First-principles data

1. SiS2F12 in Pnnm: the Bethe-Salpeter equation for an X-ray absorption spectrum (on r2SCAN's bands) BSE absorption cross-section at the first S K-edge peak 1.50 Mb
2. BF7S in Cc, #9: the Bethe-Salpeter equation for an X-ray absorption spectrum (on r2SCAN's bands) BSE absorption cross-section at the first S K-edge peak 1.45 Mb